First-principles data

According to r2SCAN+rVV10, Ga- and P-codoped o-Hf0.5Zr0.5O2 (Pca2₁), Ga at 3.12% and P at 3.12% of the cation sublattice (0 GPa, one Hf15Zr15GaPO64 quasirandom supercell, lowest of the unconstrained ferroelectric switching paths found, 32 formula units) (remark: not checked against measurements) has a ferroelectric switching barrier of 22.2 meV per formula unit.
At the rev-vdW-DF2 + harmonic transition-state theory level, inward oxygen diffusion at ScSi(010) (Sc-terminated) (cell axes with c < a < b, adsorbed O at 5.2 nm⁻² (3/cell), least-bound atom only, rest left on the surface, inward from its best surface site to its best site in the top 2.15 Å) (remark: not checked against measurements) shows a log₁₀(k/s⁻¹) at 200 °C of 3.1, a log₁₀(k/s⁻¹) at 300 °C of 4.9 and a log₁₀(k/s⁻¹) at 400 °C of 6.1.
At the HSE06 ΔSCF on r2SCAN+rVV10 geometries level, a Si atom (in C4H12N2Si; bonded to 2 N, and to 2 O of the surface) of reacted SiH(NMe2)3 (split into C4H12N2Si (on Ga and O), H (on Ga) and C2H6N (on Ga)) on clean β-Ga2O3(010) slab (at a coverage of 0.73/nm²) (remark: its lab check passed, but had no case like this; the surface is metastable, as it has a lower form; other products may be lower) shows a binding energy Eb of the silicon 2p3/2 level with respect to the vacuum level of the surface without adsorbates (calibrated to one measured line) of 108.14 eV.
At the r2SCAN on r2SCAN+rVV10 geometries level, a Ni atom (in C5H5Ni; bonded to 2 C, and to 3 N of the surface) of the adsorbed product of the step N-H* + NiCp2 → N-Ni(C5H5)* + CpH on β-Si3N4(0001) with 6.0 NH2 and 6.0 NH per nm² (coverage 0.67 per nm²) (remark: the product may have lower forms; less sure, as electrons probably drifted into a level that the hole pulls down) shows a final-state Bader charge of Ni, including the core-hole charge of 0.84 e and a gain in QTAIM electron population of the adsorbate due to the core hole (exaggerates the charge transfer) of 0.50.
At the DD-r2SCAN level, a pair made of yttrium on the hafnium site and an oxygen-site vacancy (YHf–VO) in monoclinic HfO2 (3-fold Hf-coordinated O site, mean distance 2.08 Å, total magnetic moment 1 μB for q = 0 and 0 μB for q = -1) (remark: such values missed their lab check) shows a Franck–Condon relaxation energy in charge state 0 after a vertical transition from charge state -1 of 0.97 eV, a Huang–Rhys factor on the q = 0 potential energy surface, starting from the q = -1 structure of 28, a ħΩ (charge 0, 0/-1 configuration coordinate) of 29 meV, a Franck–Condon relaxation energy in charge state -1 after a vertical transition from charge state 0 of 0.92 eV, a Huang–Rhys factor on the q = -1 potential energy surface, starting from the q = 0 structure of 27 and a ħΩ (charge -1, 0/-1 configuration coordinate) of 28 meV.
At the BEEF-vdW on rescaled rev-vdW-DF2 geometries level, N incorporated interstitially just under the mixed Si–Ti termination of TiSi(210) (axes b < c < a, the most weakly bound atom of an adsorbed layer of 10.3 N atoms/nm² (10 per cell), with the others left on the surface, most stable site 2.15 to 4.3 Å deep) (remark: the same calculation in rev-vdW-DF2 missed its lab check on pure metals; the layer reconstructs the surface, and other reconstructions may be lower; reference state: metastable, as a structure with one of the layer's atoms under the surface lies lower) shows an energy difference ΔE with respect to N at the surface adsorption site of 0.76 eV.
According to r²SCAN, an O atom (bonded to 3 In; to 4 In without the defect; 2.72 Å from the defect) at interstitial H (charge -1; as a hydroxyl; nearest metals Ga at 2.4 Å, In at 2.4 Å, In at 2.5 Å, In at 2.7 Å and In at 3.5 Å) in amorphous ternary oxide containing indium and gallium in a mole ratio of 3 to 1 (remark: not checked against measurements; a learned potential made the glass; metals trap two of the electrons, and in HSE06 such forms are almost never as stable as charge +1; includes a lasting rearrangement of the glass; without the cell's charged background, about 0.2 eV higher per unit of positive charge; with the core hole its sign may differ) has an initial-state oxygen 1s core-electron binding energy minus its mean value in the film without defects of -0.54 eV and a ΔEB(O 1s, initial state) with respect to the same site in the defect-free cell of -1.20 eV.
At the PBEsol (partly with r2SCAN force constants) + T-matrix and Boltzmann transport level, an interstitial titanium atom (Ti_i) in cubic BN (neutral defects at 1e20 cm⁻³) (remark: the same calculation in r2SCAN missed its lab check; from a small supercell, whose images affect the defect strongly) shows a mean phonon-defect scattering rate τ⁻¹ at 3 THz from the force-constant perturbation VK alone of 0.35 ns⁻¹, a mean phonon-defect scattering rate τ⁻¹ at 4 THz from the force-constant perturbation VK alone of 1.2 ns⁻¹, a mean phonon-defect scattering rate τ⁻¹ at 6 THz from the force-constant perturbation VK alone of 7.1 ns⁻¹, a mean phonon-defect scattering rate τ⁻¹ at 8 THz from the force-constant perturbation VK alone of 28 ns⁻¹, a mean phonon-defect scattering rate τ⁻¹ at 12 THz from the force-constant perturbation VK alone of 210 ns⁻¹ and a mean phonon-defect scattering rate τ⁻¹ at 16 THz from the force-constant perturbation VK alone of 230 ns⁻¹.
According to r2SCAN on r2SCAN+rVV10 geometries, an O atom (in C2H3O2; bonded to C, and to La of the surface; accepting an H bond from O) of the adsorbed product of the step OH* + AcOH → OAc* + H2O on (0001)-oriented hexagonal La2O3 with a hydroxylated surface carrying 10.0 OH sites per nm² (at a coverage of 0.83/nm²) (remark: one of several forms of this termination; the surface is metastable, as it has a lower form; the product may have lower forms) has a net Bader charge of the oxygen atom in the ground state of -1.26 e.
According to r2SCAN on PBEsol geometries, randomly placed Re atoms on Cu sites in CuAl2 in I4/mcm (2.9 per 100 lattice sites, or 9% of the Cu sites) has an approx. Cu share of PDOS(EF) of 44 %, an approx. Al share of PDOS(EF) of 40 % and an approx. Re share of PDOS(EF) of 16 %.
At the PBEsol on HSE06 geometries level, a pair made of tantalum on the hafnium site and an oxygen-site vacancy (TaHf–VO) in ordered Hf0.5Zr0.5O2 in Pc, no. 7 (polar orthorhombic phase, Hf and Zr in alternate (001) planes, charge -2, spin 1/2, on the O site with 1 Hf and 2 Zr at a mean 2.11 Å, about C1 symmetry, nucleus: O with 2 Zr at 2.08 to 2.20 Å, 1 Hf at 2.15 Å and 1 Ta at 2.38 Å, 2.38 Å from the atom with the most spin) shows an isotropic part of the ¹⁷O hyperfine tensor of -4.66 MHz, a ¹⁷O anisotropic HFCC A_aniso (A∥ = A_iso + 2A_aniso) of -2.87 MHz, an eQV_zz/h at the ¹⁷O nucleus of -1.57 MHz and a N↑ − N↓ in the atom's Voronoi cell of 0.038 electrons.
At the HSE level, substitutional F at the O site in a-InGaZnO with In:Ga:Zn = 1:3:2 (mean across sites) (remark: a learned potential made the glass; not checked against measurements; a lower hop is often missed; one hop doesn't show how mobile it is; the sites that gave a value needn't be typical) shows a minimum Ea for a single F hop (q = +1) of 1.63 eV.
At the PBEsol on HSE06 geometries level, Si on Zr's site next to interstitial O in monoclinic ZrO2 in P21/c (charge -1, spin 1/2, about C1 symmetry, nucleus: O with 3 Zr at 2.09 to 2.15 Å, 2.66 Å from the atom with the most spin) (remark: this charge is never the stable one) shows an isotropic part of the ¹⁷O hyperfine tensor of -6.40 MHz, a ¹⁷O anisotropic HFCC A_aniso (A∥ = A_iso + 2A_aniso) of -3.04 MHz, an eQV_zz/h at the ¹⁷O nucleus of 0.83 MHz and a N↑ − N↓ in the atom's Voronoi cell of 0.019 electrons.
According to PBEsol on r2SCAN geometries, the recoil ejection of Mo from the surface of H/Mo(110) at a coverage of 1.2 atoms/nm² (outward normal kick, Mo site with 10 Mo-Mo and 1 Mo-H bonds to the surface, 1.11 Å down from the uppermost atom, 0.84 nm² surface cell at 0 K) (remark: the same calculation in r2SCAN missed its lab check on differences between elements' cohesive energies) has a frozen-geometry removal energy E_rem of neutral Mo of 9.02 eV.
According to HSE, a pair made of aluminum on the silicon site and hafnium on the silicon site (AlSi–HfSi) in α-quartz SiO2 (charge 0, spin 1/2, about C1 symmetry, nucleus: Si with 4 O at 1.60 to 1.62 Å, 3.48 Å from the atom with the most spin) (remark: HSE06, which gave the structure, may spread the hole too far; the isotropic part lacks core polarization) has an eigenvalue of A(²⁹Si) closest to zero of 11.8 MHz, an intermediate-magnitude principal value of the ²⁹Si hyperfine tensor of 14.1 MHz and a largest-magnitude principal component of A(²⁹Si) of 14.5 MHz.
According to r2SCAN+rVV10//rev-vdW-DF2, HI* → H* + I*, NiSi(111), Ni/Si-terminated, 6.0 I·nm⁻² pre-adsorbed (surface cell area 1.16 nm²) (remark: the same calculation in rev-vdW-DF2 missed its lab check on clean surfaces' barriers; the surface itself rearranges; the layer rearranges into a higher form than its reference, and a lower one may exist) has a reverse activation barrier from the separately adsorbed products of 1.18 eV.
According to LAK on r2SCAN geometries, an O atom (bonded to 1 In, 1 Ga and 2 Zn; to 1 In, 1 Ga and 1 Zn without the defect; 3.34 Å from the defect) at interstitial H (charge -1; as a hydroxyl; nearest metals Ga at 2.6 Å, Ga at 2.7 Å, In at 2.7 Å, In at 2.8 Å and In at 3.2 Å) in amorphous InGaZnO_x (In/Ga/Zn molar ratio 3/1/1) (remark: such values missed their lab check; a learned potential made the glass; metals trap two of the electrons, and in HSE06 such forms are almost never as stable as charge +1) has a ¹⁷O quadrupolar coupling constant C_Q of 3.49 MHz.
According to DD-r2SCAN, a pair made of fluorine on the carbon site and gallium on the silicon site (FC–GaSi) in 4H-SiC (most stable configuration of each charge state) (remark: not checked against measurements) has a relaxation volume for q = +2, EF at the VBM of 6.9 Å³, a relaxation volume for q = +2, EF at the CBM of 7.9 Å³, a formation energy shift per percent of tensile biaxial (001) strain, q = +2, at EF = EV of -225 meV/%, a lowest slope of formation energy vs. tensile strain among defect orientations, uniaxial stress along [100], charge +2, Fermi level at the valence band maximum of -91 meV/% and an upper limit over orientations of the formation energy vs. tensile strain slope, uniaxial stress along [100], charge +2, Fermi energy at the valence band edge of -88 meV/%.
According to r²SCAN, substitutional cadmium (CdSi) in diamond cubic Si in Fd-3m, no. 227 (overall spin moment 1 μB when the defect charge is -1, 0 μB when it is -2) (remark: this method missed its lab check) has a trap level Et − Ev (−1/−2) of 0.63 eV and a trap depth Ec − Et (−1/−2) of 0.15 eV. As measured, Si (Fd-3m) has a defect level above the valence band of 0.55 eV (for Cd, double acceptor, singly charged level) and a defect level below the conduction band of 0.45 eV (for Cd, double acceptor, doubly charged level).
According to HSE, a C dangling bond (backed by three C) near the interface of SiO2 on diamond(111) (0.9 Å into the diamond from interface 2) (remark: one site in one model; this method missed its lab check) has a C-13 Fermi-contact coupling constant of the atom with the highest spin density, charge state 0 of 224.4 MHz.
At the PBEsol ΔSCF on HSE06 geometries level, a Zn atom (bonded to 4 O at 1.96 to 2.13 Å; 4.1 Å from the defect's centre; 1.3 Å into the amorphous Al2O3 from the interface) at C on O's site with added H (charge +7; 2.8 Å into the amorphous InGaZn4O7 from the interface) in a stack of non-crystalline Al2O3 layer over a non-crystalline InGaZn4O7 underlayer (remark: atoms' shifts narrowly missed their lab check; one small model of the interface; includes a wider rearrangement of the stack; an unsure alignment; atoms move off their sites) shows a Zn 2p binding energy shift with respect to the same atom without the defect of 1.78 eV, an initial-state term of ΔEB(Zn 2p) relative to the same atom in the defect-free model of 1.58 eV and a Zn 2p ΔBE, final-state part (with defect minus without, same atom) of 0.20 eV.
At the r²SCAN level, an O atom (bonded to 2 In and 2 Ga; 2.81 Å from the defect) at interstitial H (charge -1; as H on metal; nearest metals In at 1.7 Å, Ga at 1.8 Å, Ga at 2.5 Å, Zn at 3.1 Å and Ga at 3.4 Å) in amorphous InGaZnO_x (In/Ga/Zn molar ratio 1/2/1) (remark: not checked against measurements; a learned potential made the glass; usually not the lowest form at this charge; includes a lasting rearrangement of the glass; without the cell's charged background, about 0.2 eV higher per unit of positive charge; with the core hole its sign may differ) shows an initial-state oxygen 1s core-electron binding energy minus its mean value in the film without defects of -0.42 eV and a ΔEB(O 1s, initial state) with respect to the same site in the defect-free cell of -0.01 eV.
According to HSE, Cu_Si + H near the SiO2/Si(001) interface (3.6 Å on the silicon side of interface no. 1) (remark: one site in one model; not checked against measurements) has a defect passivation energy with chemical potentials set by H2 molecules (Fermi energy at Si midgap, negative if exothermic) of -0.35 eV.
According to HSE06 on r2SCAN geometries, a Zn atom (bonded to 4 O; 3.05 Å from the defect) at interstitial H (charge -1; as H on metal; nearest metals Zn at 1.6 Å, In at 1.9 Å, Zn at 2.7 Å, Zn at 3.0 Å and Zn at 3.1 Å) in amorphous In-Zn oxide (In:Zn = 1:3) (remark: such values missed their lab check; a learned potential made the glass; usually not the lowest form at this charge) has a nuclear quadrupole coupling constant C_Q of ⁶⁷Zn of 25.3 MHz.
According to RPBE at r2SCAN's lattice, a pair made of arsenic on the nitrogen site and boron on the gallium site (AsN–BGa) in wurtzite GaN in P63mc, no. 186 (C1 geometry, q = +4) (remark: further local modes may be missing) has an average B–N bond length over 2 bonds to the defect B of 1.458 Å.
At the r2SCAN+rVV10 level, the band of the Ir-F stretch of F bonded to Ir (one mode per cell) at the reacting site before the step F* + SiF3* → SiF4 (earlier: SiF4 dissociates at its bond to F) on clean (111) surface of iridium (cell area 1.0 nm²) shows a mean length of the bonds involved in the stretch of 1.956 Å and a bond-parallel Cartesian force constant k∥ between the two bonded atoms of 16.8 eV/Å².
At the optB88-vdW on rev-vdW-DF2 geometries level, an ordered monolayer of the carboxylic acid C7H6O2 (R-COOH → RCOO* + ½ H2, R = phenyl) on (111) face of bare rhodium (remark: this kind of calculation missed its lab check) shows a most stable coverage by energy per molecule (among 3.22, 4.02 and 4.6) of 4.02 molecules/nm².
At the HSE06-D3(BJ)//r2SCAN+rVV10 level, the ligand transfer O* + SOCl2 → O-SOCl* + Cl*, which hands Cl to a top Ni atom (originally bonded to 5 O) on bare NiO(100) (1.38 nm² cell) (remark: not checked against measurements; a higher saddle may lie on the way; a surface atom is also pulled from its site; the saddle covers only a later part of the step; the saddle may be that of another motion) shows a barrier height measured from the adsorbed state of 0.83 eV.
At the HSE level, a pair made of fluorine on the oxygen site and fluorine on the oxygen site (FO–FO) in B1 MgO (charge +1, spin 1/2, about D2h symmetry, nucleus: O with 6 Mg at 2.02 to 2.14 Å, 2.02 Å from the atom with the most spin, mean of 4 alike) (remark: this charge is never the stable one; the sign means little, as η is near 1) shows an eQV_zz/h at the ¹⁷O nucleus of -0.26 MHz and a quadrupolar asymmetry parameter ηQ of 0.94.
At the HSE level, a pair made of aluminum on the indium site and aluminum on the indium site (AlIn–AlIn) in bixbyite In2O3 (charge +1, spin 1/2, on the In site with 6 O at a mean 2.18 Å and the In site with 6 O at a mean 2.19 Å, about C1 symmetry, nucleus: Al with 6 O at 1.88 to 2.13 Å, part of the defect, 1.88 Å from the atom with the most spin) (remark: the isotropic part lacks core polarization) shows a principal ²⁷Al hyperfine coupling of smallest magnitude of -24.9 MHz, an intermediate-magnitude principal component of A(²⁷Al) of -27.7 MHz and an aluminum-27 A-tensor principal value with the largest magnitude of -28.2 MHz.
According to HSE06 ΔSCF on r2SCAN geometries, the metal atom (of those within 4 Å) whose 1s level changes most at interstitial H (charge +1) in amorphous In-Ga-Zn oxide (In:Ga:Zn = 2:3:1) (remark: not checked against measurements; a learned potential made the glass; without the cell's charged background, about 0.2 eV higher per unit of positive charge; some sites include a lasting rearrangement of the glass) has an average Ga 2p binding energy shift for 20 sites occupied by Ga, with respect to the Ga average in the defect-free film of 0.24 eV, a minimum Ga 2p core-level binding-energy shift over 20 Ga sites (relative to the Ga mean in the defect-free film) of -0.22 eV, a highest Ga 2p core-level shift among 20 Ga sites, relative to the mean Ga 2p binding energy of the defect-free film of 0.67 eV, a ΔEB(Ga 2p) relative to the Ga average in the defect-free film (mean of the 16 sites coordinated to 4 O) of 0.29 eV and a ΔEB(Ga 2p) relative to the Ga average in the defect-free film (mean of the 3 sites coordinated to 5 O) of -0.04 eV.
According to HSE06 ΔSCF on r2SCAN+rVV10 geometries, a Cl atom (bonded to Ta, and to Ge of the surface) of intact adsorbed TaCl5 on bare Ge(100), with buckled dimers (p(2×2)) (coverage 0.78 per nm²) (remark: not checked against measurements) has a Cl 2p3/2 core-electron binding-energy shift relative to molecular TaCl5 in the gas phase, Cl bound to Ta, mean over 5 atoms of -2.35 eV.